r2SCAN meta-GGA predicts that Mg₁₅Sn (P-6m2, no. 187) has a nearest-neighbour Mg–Mg distance of 3.15 Å and a shortest Mg–Sn distance of 3.17 Å. r2SCAN meta-GGA gives Ti₅CuIn₄ (P4/mmm, no. 123) a shortest Ti–Cu distance of 2.68 Å, a nearest-neighbour In–In distance of 2.96 Å and a nearest-neighbour Ti–Ti distance of 2.96 Å. r²SCAN+U gives Eu₂FeSbO₆ (C2/m, no. 12) a shortest Sb–O distance of 1.97 Å, a shortest Fe–O distance of 2.08 Å and a shortest Eu–O distance of 2.41 Å. r2SCAN meta-GGA gives Hf₃FeGe₃ (C2/m, no. 12) a shortest Fe–Ge distance of 2.32 Å, a nearest-neighbour Ge–Ge distance of 2.57 Å and a shortest Hf–Ge distance of 2.69 Å. r2SCAN meta-GGA gives La₂NiZn₃ (Pmm2, no. 25) a shortest Ni–Zn distance of 2.54 Å, a nearest-neighbour Zn–Zn distance of 2.57 Å, a shortest La–Ni distance of 3.02 Å and a shortest La–Zn distance of 3.09 Å. r2SCAN meta-GGA predicts that CaY5In6 (Immm) has a shortest Y–In distance of 3.23 Å and a shortest Ca–In distance of 3.29 Å. r2SCAN meta-GGA predicts that Y12Cu6Sn (Im-3) has a nearest-neighbour Cu–Cu distance of 2.42 Å, a shortest Y–Cu distance of 2.72 Å and a shortest Y–Sn distance of 3.52 Å. r²SCAN+U gives BiCrPaO₅ (C2/c, no. 15) a shortest Cr–O distance of 1.97 Å, a shortest Pa–O distance of 2.13 Å and a shortest Bi–O distance of 2.17 Å. r2SCAN meta-GGA predicts that PdCuAu (Cmcm, no. 63) has a nearest-neighbour Cu–Cu distance of 2.40 Å, a shortest Cu–Au distance of 2.56 Å and a shortest Pd–Cu distance of 2.67 Å. r²SCAN+U predicts that Ca₂WMoO₆ (P2₁/c, no. 14) has a shortest W–O distance of 1.93 Å, a shortest Mo–O distance of 2.11 Å and a shortest Ca–O distance of 2.30 Å. r2SCAN meta-GGA gives Zr₅Ru₄Pd (P4/mmm, no. 123) a shortest Zr–Ru distance of 2.82 Å and a shortest Zr–Pd distance of 2.92 Å. r²SCAN+rVV10 predicts that CoC₆O₂N₆H₈ (C2/m, no. 12) has a shortest O–H distance of 0.98 Å, a shortest C–H distance of 1.09 Å, a shortest C–N distance of 1.16 Å and a shortest Co–O distance of 2.04 Å. r2SCAN meta-GGA gives Y2CoIrZn (Imm2) a shortest Co–Ir distance of 2.42 Å, a shortest Co–Zn distance of 2.56 Å and a shortest Y–Co distance of 2.85 Å. r2SCAN meta-GGA gives Mg4Ir2GaSi (P-6m2) a shortest Ir–Ga distance of 2.44 Å, a shortest Ir–Si distance of 2.44 Å and a nearest-neighbour Mg–Mg distance of 2.84 Å. r2SCAN meta-GGA gives Y₃AlVS₇ (P6₃, no. 173) a shortest Al–S distance of 2.23 Å, a shortest V–S distance of 2.50 Å and a shortest Y–S distance of 2.75 Å. r2SCAN meta-GGA predicts that Sc2Ni2Zn3 (C2/m) has a nearest-neighbour Ni–Ni distance of 2.33 Å, a shortest Ni–Zn distance of 2.38 Å and a shortest Sc–Ni distance of 2.61 Å. r²SCAN+U+rVV10 predicts that Rb₅CrCl₈ (Cmmm, no. 65) has a shortest Cr–Cl distance of 2.37 Å and a shortest Rb–Cl distance of 3.20 Å. r²SCAN+U predicts that K₃NiPd₃O₈ (C2/m, no. 12) has a shortest Pd–O distance of 2.02 Å, a shortest Ni–O distance of 2.08 Å and a shortest K–O distance of 2.55 Å. r²SCAN+rVV10 predicts that In₃Bi (P4/mmm, no. 123) has a shortest In–Bi distance of 3.39 Å and a nearest-neighbour In–In distance of 3.39 Å. r2SCAN meta-GGA predicts that Sc₂InC MAX phase has a shortest Sc–C distance of 2.29 Å and a shortest Sc–In distance of 3.24 Å. r2SCAN meta-GGA predicts that LaIrAuGe2 (P4/nmm) has a shortest Ir–Ge distance of 2.40 Å, a shortest Au–Ge distance of 2.67 Å and a shortest La–Ge distance of 3.30 Å. r2SCAN meta-GGA gives Sr₃Zn₈Ga₃ (C2/m, no. 12) a nearest-neighbour Zn–Zn distance of 2.57 Å, a shortest Zn–Ga distance of 2.60 Å and a shortest Sr–Zn distance of 3.15 Å. r2SCAN meta-GGA gives IrCuZn2 (Cmmm) a shortest Cu–Zn distance of 2.58 Å and a shortest Ir–Zn distance of 2.58 Å. r²SCAN+rVV10 gives Tl₃PaS₄ (Cmmm, no. 65) a shortest Pa–S distance of 2.55 Å and a shortest Tl–S distance of 3.08 Å.